First-principles data

formula; space group; system; theory; remark; result
HgZn4S2Te3; R3m; Te_Hg^0 defect, 40-atom supercell; optB86b-vdW; -; "total spin moment per cell 1.957 Bohr magnetons; maximum atom-resolved spin moment 0.441 Bohr magnetons"
In2Ga3AlN6; R3; C_N defect (site 4 of 4), 1 in every 12 substituted; TM; -; "total spin moment per cell 1 Bohr magnetons; maximum atom-resolved spin moment 0.261 Bohr magnetons"
Ba2IrZnO6; Fm-3m; F_O defect, 1 in every 18 substituted; BEEF-vdW; "not the ground state; doubtful: the moment doesn't fit the electron count, so bands are partly filled on this k-mesh"; "total spin moment per cell 5.495 Bohr magnetons; maximum atom-resolved spin moment 1.391 Bohr magnetons"
Cd4HgZnSe6; P3m1; Ag_Cd defect (site 3 of 4), 1 in every 16 substituted; DFT (LDA); doubtful; "total spin moment per cell 0.002 Bohr magnetons; maximum atom-resolved spin moment 0.000 Bohr magnetons"
LiNbO3-type MgTiO3; R3c; Te substituting for Mg, 1 in 8; PBEsol+SOC; -; "total spin moment per cell 1.997 Bohr magnetons; maximum atom-resolved spin moment 0.364 Bohr magnetons; maximum absolute m_orb over all atomic sites 0.011 Bohr magnetons"
HfVO4; C2/m; P_O defect (site 1 of 4), 1 in every 24 substituted; r²SCAN+D3(BJ); -; "total spin moment per cell 5 Bohr magnetons; maximum atom-resolved spin moment 0.803 Bohr magnetons"
wurtzite-stannite MgCu2SiS4; -; Ni_Si defect, 1 in every 4 substituted; r²SCAN+rVV10; -; "total spin moment per cell 2.098 Bohr magnetons; maximum atom-resolved spin moment 1.278 Bohr magnetons"
SrAgVO4; P21/m; Mo_V defect, 1 in every 4 substituted; AM05; doubtful: the moment doesn't fit the electron count, so bands are partly filled on this k-mesh; "total spin moment per cell 0.850 Bohr magnetons; maximum atom-resolved spin moment 0.333 Bohr magnetons"
PdZnF4; I-4; Vac_Pd^0 defect, 24-atom supercell; DFT-PBEsol; doubtful; total spin moment per cell 2 Bohr magnetons
Ca3BPO3; P63/mmc; Se_P defect, 1 in every 6 substituted; DFT (LDA); doubtful: the moment doesn't fit the electron count, so bands are partly filled on this k-mesh; "total spin moment per cell 0.759 Bohr magnetons; maximum atom-resolved spin moment 0.027 Bohr magnetons"
ScCr2AlO6; R3; Sc_i^0 defect, 40-atom supercell; DFT-r2SCAN; -; "total spin moment per cell 21 Bohr magnetons; maximum atom-resolved spin moment 2.413 Bohr magnetons"
monoclinic NiWO4; -; As_W defect, As doping level: 25%; r²SCAN+rVV10; not the ground state; "total spin moment per cell 7.005 Bohr magnetons; maximum atom-resolved spin moment 1.630 Bohr magnetons"